Within r²SCAN with spin–orbit coupling, H14SiC4N2F6 [P-1] is found to have a valence-band spin splitting of 0.00 meV, an α (VB spin splitting) of 0.00 eV Å, a CB spin splitting of 0.00 meV and a conduction-band spin-splitting coefficient α of 0.00 eV Å.

Within r²SCAN with spin–orbit coupling, SrYCuS3 [Pnma] is found to have a valence-band spin splitting of 0.00 meV, an α (VB spin splitting) of 0.00 eV Å, a CB spin splitting of 0.00 meV and a conduction-band spin-splitting coefficient α of 0.00 eV Å.